Crystal	Symmetry	Case	Theory	Remark	Result
Cu	Fm-3m, cubic	randomly placed W atoms on Cu sites, 12.0 defects per 100 lattice sites	DFT (PBEsol)	-	root-mean-square displacement of atoms from their ideal lattice positions 0.08 Å; largest eigenvalue of the strain tensor relative to the volume-matched perfect crystal, in any cell, accurate to within 2 points 0.4 %
zinc-blende InP	F-43m	Sn on In's site next to interstitial H, charge 0, atom: Sn with 4 P at 2.61 to 3.11 Å, part of the defect	PBEsol ΔSCF on r2SCAN geometries	such values missed their lab check, which had only other elements; one k-point can split like atoms by about 0.3 eV	Sn 3d binding energy minus that of tin substituting for indium in charge state +1 -1.13 eV
reaction Mo(CH2CHCH2)Cp(CO)2* → Mo(CH2CHCH2)(CO)2* + (Cp)* on Mo(321) precovered with 1.8 (Cp) per nm²	-	slab cell with a surface area of 1.67 nm²	optB88-vdW//rev-vdW-DF2	the same calculation in rev-vdW-DF2 missed its lab check on clean surfaces' barriers; an adsorbate's ring lies on the surface, and has nearly left its metal; it may split as it lands; the barrier may be far too high, as the path may not begin at the reactant's lowest pose; a lower path, on which other bonds change too, may exist; only an estimate, as no saddle converged	barrier height from the adsorbed reactant to the transition state 4.69 eV
amorphous In-Ga-O with In:Ga = 2:1	-	O atom (bonded to 3 In and 1 Ga; 3.21 Å from the defect) at interstitial H (charge +1; as a hydroxyl; nearest metals In at 2.5 Å, In at 2.6 Å, In at 2.8 Å, Ga at 2.8 Å and In at 3.1 Å)	LAK on r2SCAN geometries	such values missed their lab check; a learned potential made the glass	¹⁷O quadrupolar coupling constant C_Q 1.87 MHz
HfF4(-111)	-	reaction Hf(CH3)* + F* + CH4(g) → Hf(CH3)2* + HF(g) at a top Hf atom (originally bonded to 6 F), 1.78 nm² cell	rev-vdW-DF2//r2SCAN+rVV10	not checked against measurements	energy change on ligand uptake 2.43 eV
AlN(10-10) with each topmost Al capped by one NH2 and each topmost N by one H	-	etch step *Al + *NH + HF(g) + HF(g) → *Al-F + *NH-H + HF(g) (HF splitting its H-F bond over Al and NH, with a second HF as the proton's relay), A_cell = 0.93 nm²	r2SCAN+rVV10	-	vacuum-referenced highest occupied eigenvalue of the slab prior to the step -5.28 eV; E_LUMO − E_vac of the slab before reaction -1.14 eV
isolated slab with 4 metal-atom layers built from bulk ferroelectric Pca21 HfO2 in the (111) orientation	-	P along [001], double-sided H2O adsorption (4 per face) with 1 H⁺ removed at P+ and re-adsorbed at P−, all per 45 Å² cell	PBEsol on r2SCAN+rVV10 geometries	not checked against measurements; some molecules are loosely bound and turn easily; sensitive to the arrangement of H	E_vac(P+ face) − E_vac(P− face) 0.80 eV
oxidation by H2O2(aq) combined with F⁻ of the germanium-silicon bond in the GeH(SiH3)(OH)-SiH3 cluster used to model SiGe	-	3 additional explicit water molecules, 1 M preassociated etchant, stepwise oxidation	ωB97M-V/C-PCM//B3LYP-D4	this method missed its lab check; the change with temperature is unreliable; ωB97M-V's barriers for Ge and SiGe are far above those from measured etch rates	log10 of the Eyring rate constant per bond (s⁻¹) at 80 °C and 1 M preassociated etchant -1.8
bare Ir(111)	-	ordered monolayer of the amine C6H7N (R-NH2 → RNH2*, R = phenyl), 4.49 molecules per nm², 2 per cell	rev-vdW-DF2	this kind of calculation missed its lab check; such changes were mostly too negative; not every molecule is bonded to the surface	work function difference (coated minus uncoated) -2.05 eV
amorphous In-Zn-O with In:Zn = 5:1	-	O atom (bonded to 3 In and 1 Zn; 3.22 Å from the defect) at an O vacancy (charge 0; the missing O was bonded to 3 In; nearest metals In at 1.6 Å, In at 1.7 Å, In at 2.0 Å and In at 3.8 Å)	LAK on r2SCAN geometries	such values missed their lab check; a learned potential made the glass	¹⁷O quadrupolar coupling constant C_Q -0.84 MHz
gas-phase dissociative ionization e⁻ + MgCp(SiH3) → MgCp + SiH3⁺ + 2 e⁻	-	-	PBE0-D3(BJ)//ωB97X-D3(BJ)	not checked against measurements	0 K thermochemical limit for the reaction 10.76 eV
amorphous SiO2 (OH/Si = 1/6, modeled as Si36O75H6)	-	reaction Si-O + CH3OH → Si-OCH3 + H-O of one molecule with one Si-O bond, representative scissile bond of 1.61 Å, attacked Si center 4-fold coordinated by O, departing O 2-fold by Si with a bond angle of 156°	PBE0-D3(BJ) on r2SCAN+rVV10 geometries	the same calculation in r2SCAN+rVV10 missed its lab check on reaction energies; the glass is a bond-switching model	reaction energy relative to the gas-phase molecule and the pristine glass (negative = exothermic) 0.71 eV